AM05 gives the neutral fluorine vacancy in elpasolite Rb2NaVF6 (30-atom cell, from the pure elements) (remark: doubtful: it includes the strain energy of another functional's geometry) a formation energy E_f of 5.7 eV.
HSE06 gives a neutral Pb vacancy (site 2 of 3) in Mg2Pb3S3Se2 (space group Cm) (30-atom cell, from the pure elements) (remark: doubtful: it includes the strain energy of another functional's geometry) a formation energy E_f of 2.5 eV.
r2SCAN gives a neutral copper-on-silver antisite in orthorhombic intermetallic Au4AgCu2 (space group Pbam) (28-atom cell, from the pure elements) a formation energy E_f of 0.2 eV.
r2SCAN gives a neutral tantalum-on-aluminum antisite in tetragonal intermetallic TaZnAl2 (space group P4/mmm) (32-atom cell, from the pure elements) a formation energy E_f of 0.3 eV.